DFT results

| crystal | space group | system | functional | remark | result |
|---|---|---|---|---|---|
| Al₃Sc | Pm3̄m, no. 221 | substitutional Nb solute on the Al site at a coherent (111) twin boundary, reflection twin | PBEsol on rescaled r2SCAN geometries (VASP) | not checked against measurements; the reference site may not be converged | E_seg at the site nearest the fault plane, negative for binding -0.033 eV; segregation energy at the lowest-energy site near the fault (negative = bound) -0.063 eV |
| low-density a-InGaZnO₄ model with ρ = 4.75 g·cm⁻³ | - | O atom (bonded to 1 In and 2 Zn; 3.16 Å from the defect) at interstitial H (charge -1; as H on metal; nearest metals Zn at 1.7 Å, In at 2.2 Å, In at 2.2 Å, Ga at 2.9 Å and In at 3.3 Å) | LAK on r2SCAN geometries | such values missed their lab check; a learned potential made the glass; usually not the lowest form at this charge; includes a lasting rearrangement of the glass | ¹⁷O quadrupole coupling constant (C_Q) 4.82 MHz |
| wurtzite GaN with B on 4.17% of the cation sites | - | (0001) film at -3% biaxial strain, one quasi-random Ga46B2N48 cell | LDA | not checked against measurements | cell length a 3.033 Å; c-axis lattice parameter 5.176 Å |
| a-In–Ga–Zn–O with cation ratio In:Ga:Zn = 2:1:1 | - | O atom (bonded to 2 In and 1 Ga; 3.69 Å from the defect) at an O vacancy holding one H (charge +1; as H on metal; the missing O was bonded to 1 Ga and 2 Zn; nearest metals Ga at 1.9 Å, Zn at 2.0 Å, Zn at 2.8 Å, Zn at 3.0 Å and Zn at 3.3 Å) | LAK on r2SCAN geometries | such values missed their lab check; a learned potential made the glass | ¹⁷O quadrupole coupling constant (C_Q) 4.44 MHz |